formula & space group & case & theory & remark & result \\
\hline
Sr$_{2}$Au$_{6}$In & Fm$\bar{3}$m & at 0.5 GPa & r²SCAN & doubtful & density of states within about 0.2 eV of the Fermi level 0.224 states/eV per atom \\
Sr$_{2}$AuSbO$_{6}$ & C2/m & same cell size and shape as Sr$_{2}$AuBiO$_{6}$ & r²SCAN & doubtful & electron effective mass 3.42 electron masses \\
Ta5Cu & C2/m & - & GGA-PBEsol & - & lowest optical phonon at the zone centre (negative if imaginary) 51.16 cm⁻¹ \\
SiP$_{2}$O$_{6}$F$_{2}$ & P$\bar{3}$ & +1.5% (0001) biaxial strain, out-of-plane dimension fixed & HSE06+BSE & - & binding energy of the lowest direct exciton 1.454 eV; refractive index at 589 nm with excitons 1.594 \\
TiC & P-6m2 & - & PBEsol+SOC & - & theoretical band gap 0.00 eV \\
RaP$_{2}$O$_{6}$ & P$\bar{3}$1m & same cell size and shape as RaAs$_{2}$O$_{6}$ & GGA-PBEsol & - & bulk modulus 68 GPa \\
Cu$_{2}$SnTe$_{3}$ & Imm2 & ε$_{biax}$ = +1% in the (010) plane & HSE & doubtful & theoretical smallest direct gap 0.276 eV \\
MnGeTe$_{3}$ & R$\bar{3}$ & FM state & rev-vdW-DF2 & - & magnetic moment 0.66 μB per atom \\
SrIrIn2 & Cmcm & - & rSCAN & doubtful: it includes the strain energy of another functional's geometry & formation energy -0.51 eV per atom \\
LiKSO$_{4}$ & I$\bar{4}$ & - & PBEsol+D3(BJ) & - & theoretical smallest direct gap 5.632 eV \\
Ba$_{3}$P$_{2}$O$_{8}$ & R$\bar{3}$m & - & TASK & - & electron effective mass 1.14 electron masses \\
ZrCrGe & I4/mmm & - & GGA-PBEsol & not the ground state; doubtful & theoretical band gap 0.00 eV \\
Nb$_{2}$ReTe$_{6}$ & C2/m & - & rev-vdW-DF2 & - & theoretical band gap 0.00 eV \\
LiAgAl2Sn2Se8 & Imm2 & +1.5% uniaxial strain along [001] & GGA-PBEsol & - & energy relative to the unstrained cell 0.554 meV/atom; uniaxial stress, positive in tension 0.530 GPa \\
ZrNb$_{3}$Se$_{8}$ & R$\bar{3}$m & ε$_{biax}$ = -1.2% in the (0001) plane & GFN1-xTB (tight binding) & doubtful: it relaxed to a cell whose proportions differ from the given one's by over 8% & volume 18.9 Å³ per atom \\
MoAu$_{4}$ & C2/m & - & GGA-PBEsol & - & density of states within about 0.4 eV of the Fermi level 0.828 states/eV per atom; largest spin moment on one atom 1.304 μB \\